crystal, space group, system, experimental value, method, remark, result
Ni₃Mn, -, "(111) film, ≈8-Å-thick layer", -, GGA-PBEsol, -, magnetization M 1.29 μB per atom
Ti₃CN₂, P3̄m1, "(101̄0) facet, 5.2 Å thick", -, GGA-PBE, doubtful: it includes the strain energy of another functional's geometry, surface energy σ 3.10 J/m²
CuBe₃, C2/m, "(001) facet, 12.8 Å thick", -, LDA, -, DOS within ~0.2 eV of E_F 0.180 states/eV per atom
In3GaTe4, I-42m, "(100) surface, 12.4 Å film", -, LDA, -, VBM depth below vacuum 4.88 eV
InBiAsSb, R3m, "point defect Bi_As⁰, relative to the pure elements, supercell of 28 atoms", -, r²SCAN, -, E_f -0.13 eV
TaTi3Si4, Pmmm, "Sc substituting for Ti (site 2 of 3), 1 in 12", -, GGA-PBEsol, -, DOS within ~0.4 eV of E_F 0.599 states/eV per atom
Ti2S3Se, P3m1, -, -, r2SCAN+D3(BJ), -, DOS within ~0.4 eV of E_F 0.166 states/eV per atom
Nb₄CN, P2₁/m, "point defect Hf_Nb (next to 3 C), 6.25% Hf-doped", -, r2SCAN+rVV10, -, DOS within ~0.4 eV of E_F 0.404 states/eV per atom
CaCdI4, P2/m, -, -, PBE+D3(BJ), -, formation energy -1.40 eV per atom
MoNbSe₃Te, P3m1, "point defect Cl_Se (site 1 of 3), 1 out of 12", -, MACE-MPA-0 (machine-learned potential), doubtful: it includes the strain energy of another functional's geometry, energy of substitution 0.44 eV
CdZnBe₆O₈, Imm2, -, -, MACE-MPA-0+D3(BJ) (machine-learned potential), -, volume 9.0 Å³/atom
α-SnO, P4/nmm, "F substituting for O, 1 in 16", -, r²SCAN, -, DOS within ~0.4 eV of E_F 0.075 states/eV per atom
GaAl₂B₃N₃P₃, P6̄2m, -, -, PBE+D3(BJ), -, polycrystalline shear modulus in the Voigt-Reuss-Hill approximation 47.18 GPa; Hill-averaged Young's modulus 118.6 GPa; largest normal-mode wavenumber at the simulation cell's Brillouin-zone center 997.1 1/cm; mixing energy relative to AlBNP and GaBNP in the P6̄m2 structure -0.623 meV atom⁻¹; Hill-averaged Poisson ratio 0.257
SrBaTe₂O₆, Pm, -, -, GGA-PBEsol, doubtful: the cell and its end members may not have kept one structure, mixing energy relative to BaTeO₃ and SrTeO₃ in the P21/m structure 6.761 meV atom⁻¹
SnGeO4, P-421m, "(100) surface, 4.6 Å film", -, PBE+D3(BJ), doubtful: it includes the strain energy of another functional's geometry, surface energy σ 1.12 J/m²
AlAgCs₂Cl₆, Fm3̄m, "point defect Ag_Al⁰, supercell of 40 atoms", -, GGA-PBEsol, -, average outward displacement of the defect's nearest neighbors 0.226 Å; displacement d_max of the most displaced host atom 0.226 Å
Hg₅S₃Te₂, R3m, "(112̄0) facet, 4.4 Å thick", -, r²SCAN, -, surface energy σ 0.09 J/m²
t-zirconium oxide, -, -, band gap 5.8 eV (tetragonal), PBE0@PBE, -, calculated maximum gap around the Fermi energy 6.804 eV; calculated E_gap (HOMO-LUMO) 6.804 eV
Mo4SSeTe6, Pm, -, -, LDA, doubtful: it includes the strain energy of another functional's geometry, formation energy -0.31 eV per atom
rock salt lanthanum monosulphide, -, -, -, rSCAN, -, DOS within ~0.2 eV of E_F 0.517 states/eV per atom; mean carrier speed at the Fermi energy 7.656 10⁵ m/s
Sn₂SSe, P2₁/m, -, -, LDA, doubtful, hole eff. mass (directional harmonic avg.) 0.427 mₑ
ScYSi₂O₇, C2/m, "point defect Siᵢ⁰, relative to the pure elements, supercell of 44 atoms", -, SevenNet-l3i5 (machine-learned potential), -, E_f 4.24 eV
In3P2Sb, I-4m2, "(100) surface, 8.8 Å film", -, r2SCAN+D3(BJ), -, conduction band minimum below the vacuum level 4.03 eV
NiCuTe₂, P3̄m1, "(101̄0) facet, 3.6 Å thick", -, GGA-PBE, -, DOS within ~0.2 eV of E_F 0.742 states/eV per atom